Calculated properties

| Compound | Space group | System | measured | Theory | Remark | Longitudinal speed of sound in a polycrystal [km/s] | Transverse speed of sound in a polycrystal [km/s] | Elastic Debye temperature [K] |
|---|---|---|---|---|---|---|---|---|
| TiIrCoAl | F-43m | - | - | MACE-MPA-0 (machine-learned potential) | - | 5.547 | 2.641 | 369.9 |
| Sc-Fe-Al compound Sc2Fe2Al | Immm | - | - | DFT (PBEsol) | - | 6.026 | 3.040 | 406.2 |
| manganese germanide (MnGe) | Pm-3m | - | - | DFT (PBEsol) | doubtful: the cell is unstable against strain in DFT | 5.271 | 2.152 | 315.8 |
| Zr-Ru-Os-Al compound ZrRuOsAl | F-43m | in the ZrRuFeAl lattice | - | MACE-MPA-0 (machine-learned potential) | - | 6.153 | 3.259 | 439.2 |
| infinite-layer GdNiO2 | - | - | - | DFT (PBEsol) | - | 5.658 | 3.002 | 442.5 |
| Ba-Sr-Hg-Sn compound BaSrHgSn | F-43m | - | - | DFT (PBEsol) | - | 2.984 | 1.755 | 179.4 |
| platinum telluride (PtTe2) | Pa-3 | - | - | PET-MAD-S 1.6 (machine-learned potential) | - | 3.145 | 0.963 | 111.9 |
| iron selenide (Fe3Se) | Cmcm | - | - | DFT (PBEsol) | - | 5.143 | 2.598 | 377.3 |
| CrMnPt4Al2 | P4/mmm | - | - | DFT (r2SCAN) | not the ground state | 4.748 | 2.458 | 335.4 |
| Mn-Co-Fe compound Mn4Co3Fe | P4/mmm | - | - | DFT (r2SCAN) | doubtful | 6.065 | 3.534 | 515.2 |
| Fe-Ir-Ni compound FeIr3Ni2 | Cmmm | - | - | DFT (PBEsol) | - | 5.462 | 3.027 | 434.1 |
| Mn-Ag compound MnAg5 | Cmmm | - | - | DFT (r2SCAN) | - | 3.882 | 1.849 | 240.5 |
| Rb2NaNF6 | Fm-3m | - | - | SevenNet-0 (machine-learned potential) | - | 4.542 | 2.530 | 342.3 |
| rocksalt CdO | - | - | Debye temperature 415 K (cubic) | PET-OMat-S (machine-learned potential) | - | 4.793 | 2.330 | 325.8 |
| cobalt indium boride (Co3In2B2) | Cmmm | - | - | DFT (PBEsol) | - | 5.376 | 2.657 | 394.6 |
| Lu4P3Bi | Pm-3m | - | - | DFT (PBEsol) | - | 4.203 | 2.514 | 293.4 |
| Hf-Zr-Ni-Co compound HfZrNiCo | F-43m | - | - | MACE-MPA-0 (machine-learned potential) | - | 4.329 | 1.905 | 253.1 |
| MnPd2Li | Fm-3m | - | - | MACE-MPA-0 (machine-learned potential) | - | 4.293 | 2.155 | 296.0 |
| WZn12 | Im-3 | - | - | PET-OMat-S (machine-learned potential) | - | 3.515 | 1.228 | 165.4 |
| ordered AlP0.4As0.2Sb0.4 | Imm2 | - | - | DFT (r2SCAN) | - | 5.995 | 3.425 | 391.1 |
| MoO2 | Pa-3 | - | - | MACE-MPA-0 (machine-learned potential) | - | 7.643 | 3.766 | 560.5 |
| TaFe4Hg | F-43m | on the lattice of TaFe4Zn | - | MACE-MPA-0 (machine-learned potential) | - | 5.688 | 2.784 | 397.1 |
| B2 CuTi | Pm-3m | - | Cu0.5Ti0.5 (alloy, amorphous): Debye temperature 326 K (calorimetric, melt-spun ribbon, from low-temperature T^3 term, pulse calorimetry) | SevenNet-l3i5 (machine-learned potential) | - | 5.240 | 2.260 | 311.1 |
| Co2CuAl4 | C2/m | - | - | DFT (PBEsol) | - | 6.062 | 3.220 | 451.3 |